{"compound": "ordered Hf0.5Zr0.5O2", "space_group": "#115", "method": "SCAN", "heat of formation [eV/atom]": -3.85}
{"compound": "FeMoNi2", "space_group": "#123", "method": "SevenNet-0 (machine-learned potential)", "cell volume per atom [A^3/atom]": 11.9}